Simulation summary

- clean ($\bar{1}$11) face of HfO$_{2}$ in the monoclinic phase, surface Hf atom (bonded to 6 O, and to Se of the adsorbate; 1.3 Å below the adsorbate-free surface's top heavy atom; one of 2 alike) beside reacted H2Se (split into HSe (on Hf) and H (on O)), coverage = 0.76/nm2: r2SCAN on r2SCAN+rVV10 geometries (remark: other products may be lower) initial-state Bader charge of Hf (no core hole) 2.58 e, atoms-in-molecules (AIM) charge on Hf with the core vacancy present and its charge counted 2.65 e, highest minus lowest initial-state Hf 4f7/2 core-level shift (CLS) among like atoms 0.07 eV